Within LAK on r2SCAN geometries, a Ga atom (bonded to 4 O at 1.81 to 1.90 Å) (the lower in coupling of 2 such) in a-InGaZnO4 at a low density of 4.75 g/cm³ (defect-free, quenched sample 8) (remark: such values missed their lab check; a learned potential made the glass) is found to have a ⁷¹Ga QCC (C_Q) of 12.9 MHz.
Within LAK on r2SCAN geometries, a Ga atom (neighbours O at 1.81, 1.84, 1.85 and 1.91 Å; nearest metal Ga at 3.12 Å; 2.4 Å from the defect) at interstitial H (charge +1; as a hydroxyl; nearest metals Ga at 2.3 Å, Ga at 2.4 Å, Ga at 2.4 Å, Ga at 2.8 Å and Ga at 3.0 Å) in amorphous Ga2O3 (remark: such values missed their lab check; a learned potential made the glass) is found to have a ⁷¹Ga QCC (C_Q) of 15.3 MHz and a quadrupolar asymmetry of 0.67.
Within DFT (r2SCAN), a Ga atom (bonded to 4 O; 3.05 Å from the defect) at an O vacancy holding two H (charge +2; as one H on metal and a hydroxyl; the missing O was bonded to 1 Ga and 3 Zn; nearest metals Ga at 1.7 Å, Zn at 2.1 Å, Zn at 2.2 Å, Zn at 2.7 Å and Ga at 3.0 Å) in amorphous oxide with a metal composition of In:Ga:Zn = 1:3:2 (remark: such values missed their lab check; a learned potential made the glass; includes a lasting rearrangement of the glass) is found to have a ⁷¹Ga QCC (C_Q) of 8.4 MHz and a quadrupolar asymmetry of 0.59.
Within DFT (r2SCAN), a Ga atom (neighbours O at 1.81, 1.84 and 1.92 Å; H at 1.60 Å; nearest metal Ga at 2.93 Å; 1.6 Å from the defect) at an O vacancy holding two H (charge 0; as two H on metals; the missing O was bonded to 1 In and 2 Ga; nearest metals Ga at 1.8 Å, In at 2.1 Å, Ga at 2.9 Å, Ga at 3.0 Å and Ga at 3.3 Å) in a-In-Ga-O (cation ratio In:Ga = 1:1) (remark: such values missed their lab check; a learned potential made the glass; includes a lasting rearrangement of the glass) is found to have a ⁷¹Ga QCC (C_Q) of -17.9 MHz and a quadrupolar asymmetry of 0.71.
Within HSE06 on r2SCAN geometries, a Ga atom (bonded to 4 O; 3.68 Å from the defect) at interstitial H (charge -1; as H on metal; nearest metals Ga at 1.6 Å, In at 2.1 Å, Ga at 2.9 Å, Ga at 3.3 Å and Ga at 3.7 Å) in amorphous oxide with a metal composition of In:Ga:Zn = 2:1:1 (remark: such values missed their lab check; a learned potential made the glass; usually not the lowest form at this charge; includes a lasting rearrangement of the glass; the sign means little, as η is near 1) is found to have a ⁷¹Ga QCC (C_Q) of -14.7 MHz.
A Ga atom (bonded to 4 O at 1.81 to 1.92 Å) in amorphous oxide with a metal composition of In:Ga:Zn = 1:4:1 (defect-free, quenched sample 2) was studied in r2SCAN with semicore states (remark: such values missed their lab check; a learned potential made the glass), where its ⁷¹Ga QCC (C_Q) equals 21.6 MHz.
A Ga atom (neighbours O at 1.86, 1.87, 1.89 and 1.91 Å; nearest metal Ga at 2.85 Å; 2.8 Å from the defect) at interstitial H (charge +1; as a hydroxyl; nearest metals Ga at 2.4 Å, Zn at 2.5 Å, Ga at 2.5 Å, Ga at 2.8 Å and In at 2.9 Å) in amorphous oxide with a metal composition of In:Ga:Zn = 2:2:1 was studied in DFT (r2SCAN) (remark: such values missed their lab check; a learned potential made the glass; includes a lasting rearrangement of the glass), where its ⁷¹Ga QCC (C_Q) equals 25.8 MHz and its quadrupolar asymmetry equals 0.60.